Formula; Space group; Theory; Result
HfMgAc2S6; P21/c; DD-RSH-CAM with spin-orbit coupling; calculated VBM–CBM gap 3.30 eV
CuBC4N4; P-43m; r2SCAN+rVV10; "shear modulus of elasticity 6 GPa; E-modulus 18 GPa"